DFT results

Mn₂Ga₃ in P3̄m1, trigonal, -1.2% biaxial strain parallel to (0001)
functional: v2-sregTM
density of states within about 0.2 eV of the Fermi level: 0.694 states/eV per atom
spin polarisation near the Fermi level: 23.45 %
largest spin moment on one atom: 1.877 μB